Calculated properties

[rSCAN] hexagonal antiperovskite NaBa₃N: mean density of states in a window of roughly ±0.4 eV centred on EF = 0.720 states/eV per atom
[r²SCAN] Cs₂PdTe₂ (Immm, orthorhombic), (100) facet, 8.1 Å film: E_vac − E_CBM = 2.28 eV
[HSE06+D3(BJ)] Mo₃ReSe₈ (Imm2, orthorhombic), arsenic on the selenium site (AsSe) (site 4 of 4), 1 in 16: mean density of states in a window of roughly ±0.4 eV centred on EF = 0.132 states/eV per atom
[r²SCAN] Au₄CuGa (Cmmm, orthorhombic): lattice constant a = 4.206 Å, lattice parameter b = 10.92 Å, length of lattice vector c = 4.211 Å, calculated density = 15.82 g/cm3, average nearest-neighbour interatomic distance = 2.695 Å, closest atom–atom distance = 2.692 Å
[r²SCAN+D3(BJ)] Nb₂VPd₉ (P4/mmm, tetragonal), neutral missing palladium atom (Va_Pd) (site 1 of 4), 24-atom cell, from the pure elements (remark: doubtful: it includes the strain energy of another functional's geometry): formation energy E_f = 2.44 eV
[r²SCAN+D3(BJ)] CsRb₃Cu₂P₂ (Pm, monoclinic), potassium on the cesium site (KCs), 1 in 4 (remark: doubtful: it includes the strain energy of another functional's geometry): energy of substitution = -0.05 eV
[HSEsol] BaEu₃Ti₄O₁₀ (I4/mmm, tetragonal): computed VBM–CBM gap = 0.00 eV
[r²SCAN] IrPt4Pd3 (I4/mmm), (100) surface, 9.7 Å film (remark: doubtful): mean density of states in a window of roughly ±0.2 eV centred on EF = 1.601 states/eV per atom
[HSE] Sr₂Zn₇Al (C222, orthorhombic), calcium on the strontium site (CaSr), 1 in 6: energy of substitution = 0.03 eV
[sX-LDA] Hg2Al5In3Sb8Te2 (Pm) (remark: doubtful: it includes the strain energy of another functional's geometry): mixing enthalpy with respect to R3m HgIn₄Sb₄Te and R3m HgAl₄Sb₄Te = 6.042 meV/atom
[HSE] TaGeSb, (100) slab, about 7 Å thick (on the ordered crystal's own axes), with Zr for the outermost Ta: mean density of states in a window of roughly ±0.2 eV centred on EF = 0.326 states/eV per atom
[HSEsol] SrPdAl₃ (I4mm, tetragonal): computed VBM–CBM gap = 0.00 eV
[r²SCAN+rVV10] ScNiSi₃ (Cmmm, orthorhombic), neutral scandium self-interstitial (Scᵢ), 50-atom cell: mean density of states in a window of roughly ±0.4 eV centred on EF = 0.221 states/eV per atom
[r²SCAN] ZrSe2I2, P substituting for Se (site 1 of 2) in a sheet, 1 in 12: VBM depth below vacuum = 5.62 eV
[GGA-PBEsol] β-aluminium titanate, cadmium on the aluminum site (CdAl), 1 in 12: net spin magnetic moment per cell = 1 Bohr magnetons, maximum local spin moment = 0.180 Bohr magnetons
[r²SCAN+SOC] NiCo₂Ge₂ (Pmma, orthorhombic), indium on the germanium site (InGe) (9-fold site), 1 in 12: energy of substitution = 0.82 eV